DFT results

According to r2SCAN meta-GGA, YGeTaO6 [#149] (-1% biaxial strain in the (0001) plane) has a perpendicular strain ε_⊥ along the (0001) normal of 1.113 %.

At the HSE06 hybrid DFT level, RhC6N6H3 [P-31m] (+1.2% biaxial strain in the (0001) plane) shows a perpendicular strain ε_⊥ along the (0001) normal of -1.417 %.

At the HSE06+D3 level, Bi2Te3 (bismuth(III) telluride) [#164] (-1% biaxial strain in the (0001) plane) shows a perpendicular strain ε_⊥ along the (0001) normal of 0.501 %.

According to DFT (PBEsol), CaTcF6 [#148] (-2% biaxial strain in the (0001) plane) has a perpendicular strain ε_⊥ along the (0001) normal of 3.095 %.

At the HSE06 hybrid DFT level, K2MnGeF6 [#148] (-1% biaxial strain in the (0001) plane) shows a perpendicular strain ε_⊥ along the (0001) normal of 1.195 %.

According to r2SCAN meta-GGA, Ga2NAs [#160] (+1.6% biaxial strain in the (0001) plane) has a perpendicular strain ε_⊥ along the (0001) normal of -0.800 %.

At the r2SCAN+D3(BJ) level, Nb2ZrSeTe5 [#156] (+1.2% biaxial strain in the (0001) plane) shows a perpendicular strain ε_⊥ along the (0001) normal of -0.776 %.

According to r2SCAN meta-GGA, ordered In0.5Ga0.5P [#156] (-1.5% biaxial strain in the (0001) plane) has a perpendicular strain ε_⊥ along the (0001) normal of 0.653 %.

At the r2SCAN meta-GGA level, HfW4Si3C8 [P3m1] (+1.5% biaxial strain in the (0001) plane) shows a perpendicular strain ε_⊥ along the (0001) normal of -1.002 %.

According to HSE06 hybrid DFT, LaInS2 [#166] (+3% biaxial strain in the (0001) plane) has a perpendicular strain ε_⊥ along the (0001) normal of -2.777 %.

According to r2SCAN meta-GGA, BaRh3Zn2 [#191] (-3.6% biaxial strain in the (0001) plane) has a perpendicular strain ε_⊥ along the (0001) normal of 2.778 %.

According to HSE06+D3, ordered InTe0.5Se0.25S0.25 [#160] (+1.5% biaxial strain in the (0001) plane) has a perpendicular strain ε_⊥ along the (0001) normal of -1.394 %.

According to r2SCAN meta-GGA, Sn5Ge10Pb [#156] (+2% biaxial strain in the (0001) plane) has a perpendicular strain ε_⊥ along the (0001) normal of -0.913 %.

According to HSE06 hybrid DFT, In3Ga4P4As3 [#160] (-4.5% biaxial strain in the (0001) plane) has a perpendicular strain ε_⊥ along the (0001) normal of 2.040 %.

At the r2SCAN+D3(BJ) level, Hf2Sn3S4Se6 [#156] (+0.75% biaxial strain in the (0001) plane) shows a perpendicular strain ε_⊥ along the (0001) normal of -0.485 %.

According to r2SCAN+rVV10, Zr2HfS2Se4 [#156] (-0.75% biaxial strain in the (0001) plane) has a perpendicular strain ε_⊥ along the (0001) normal of 0.360 %.

According to r2SCAN meta-GGA, KAgPtF6 [#149] (+1% biaxial strain in the (0001) plane) has a perpendicular strain ε_⊥ along the (0001) normal of -2.051 %.

At the r2SCAN meta-GGA level, InScZnO4 [#160] (+2% biaxial strain in the (0001) plane) shows a perpendicular strain ε_⊥ along the (0001) normal of -1.735 %.

At the r2SCAN meta-GGA level, Ti7Mo6 [R-3m] (+0.75% biaxial strain in the (0001) plane) shows a perpendicular strain ε_⊥ along the (0001) normal of -0.745 %.

At the HSE06 hybrid DFT level, CsBiSSe [#160] (-1.6% biaxial strain in the (0001) plane) shows a perpendicular strain ε_⊥ along the (0001) normal of 1.110 %.

According to r2SCAN meta-GGA, Sc3Ni2Cu [#164] (-1.6% biaxial strain in the (0001) plane) has a perpendicular strain ε_⊥ along the (0001) normal of 1.498 %.

According to r2SCAN meta-GGA, Hf2V3Rh [#166] (+0.5% biaxial strain in the (0001) plane) has a perpendicular strain ε_⊥ along the (0001) normal of -0.496 %.

According to HSE06 hybrid DFT, SrIn2SnO6 [#148] (-0.5% biaxial strain in the (0001) plane) has a perpendicular strain ε_⊥ along the (0001) normal of 0.323 %.

According to r2SCAN meta-GGA, ZrWN2 [#174] (-3% biaxial strain in the (0001) plane) has a perpendicular strain ε_⊥ along the (0001) normal of 1.803 %.